Simulation summary

Calculations on In2O3 (Ia-3) with Lu on 1.56% of the In sites (4.8×10²⁰ cm⁻³) (periodic array of neutral dopants, site beside 6 O, at the undoped r2SCAN lattice, site symmetry 2) with r2SCAN meta-GGA (remark: not checked against measurements; another form is close in energy, and other methods may prefer it) yield a linear lattice strain per dopant density of 0.45 Å³ and a calculated change in the band gap from the dopants' lattice strain alone of -0.004 eV.